Simulation summary

- MnRhAs [P-62m], (10-11) surface: DFT (r2SCAN) workfunction 4.38 eV
- Hf₂TiSi₂ [P4/mbm, tetragonal], (2 0 1) surface: DFT (r2SCAN) workfunction 4.25 eV
- Zr₄CuP [P4/mcc, tetragonal], (1 1 2) surface: DFT (r2SCAN) workfunction 3.52 eV
- Ca3Ni4Ge4 [Immm], (101) surface, no spin: DFT (r2SCAN) workfunction 2.77 eV
- W₂Be [I4/mcm, tetragonal], (0 0 1) surface: DFT (r2SCAN) workfunction 5.07 eV
- Zr₂TaSi₂ [P4/mbm, tetragonal], (2 0 1) surface: DFT (r2SCAN) workfunction 4.20 eV
- TiFe5 [Cmmm], (100) surface: DFT (r2SCAN) workfunction 4.66 eV
- merenskyite (PdTe₂), (0001) surface: r2SCAN+rVV10 workfunction 4.88 eV
- Hf₂O [Pnnm, orthorhombic], (2 0 1) surface: DFT (r2SCAN) workfunction 3.10 eV
- CePt4B [P6/mmm], (10-11) surface: DFT (r2SCAN) workfunction 4.26 eV
- ThPb [I41/amd], (001) surface: DFT (r2SCAN) workfunction 3.38 eV
- Lu5Pb3 [P63/mcm], (10-12) surface: DFT (r2SCAN) workfunction 3.71 eV